Calculated properties

crystal	symmetry	system	functional	remark	defect formation energy [eV]
STeW	Cm	neutral Te-on-S antisite (Te_S) (site 4 of 4), 24-atom cell, from the pure elements	BEEF-vdW	doubtful: it includes the strain energy of another functional's geometry	1.23